stishovite (SiO2) (space group P42/mnm), (101) surface, 4.5 Å film by HSE06@PBE -> electron affinity 1.76 eV; vs lab value: SiO2 (amorphous): electron affinity = 0.9 eV (298 K)
4H-Ge, (0001) slab, H-capped slab of thickness 20.0 Å by RPBE -> electron affinity 3.93 eV
SnHfO3 (space group R-3), sheet, 1 layer by rev-vdW-DF2 -> electron affinity 2.13 eV
CdSnPAs (space group R3m), (11-20) slab, slab thickness = 8.5 Å by DFT (PBEsol) -> electron affinity 4.55 eV